Computed values

Compound; Space group; System; Functional; Remark; Result
stenonite (Sr2Al(CO3)F5); -; -; r²SCAN; -; formation energy per atom -3.41 eV atom⁻¹
Na3AlAs2; No. 72; -; r²SCAN; -; highest longitudinal-optic (LO) polar mode frequency 348 1/cm
BaGe3; No. 194; -; r²SCAN; -; "root-mean-square displacement of Ba along one axis at 298 K 0.114 Å; root-mean-square displacement of Ge along one axis at 298 K 0.118 Å"
BaGeSe2; No. 26; -; r²SCAN; -; "na 3.265; refractive index for light polarized along the b axis 2.709; refractive index for polarisation parallel to the c-axis 2.659"
LuVO3; No. 62; -; PBEsol+U; without LO-TO splitting; maximum zone-center phonon frequency (no LO-TO splitting) 645 1/cm
chalcopyrite ZnSnN2; I-42d; at 600 K; r²SCAN; -; "upper cut-off frequency enclosing 50% of the integrated spectral thermal conductivity κ(ω) for 100 nm grains 104 1/cm; upper cut-off frequency enclosing 90% of the integrated spectral thermal conductivity κ(ω) for 100 nm grains 185 1/cm"
tetragonal Ba2YCu3O6; No. 123; -; r²SCAN; -; "distance between the nearest copper and oxygen atoms 1.80 Å; distance between the nearest yttrium and oxygen atoms 2.40 Å; distance between the nearest barium and oxygen atoms 2.77 Å"
BaGaAsO; No. 186; 300 K; r²SCAN; -; "median mean free path of heat carriers 26 nm; median heat-carrier speed 2.0 km s⁻¹; median τ of heat-carrying phonons 14 ps"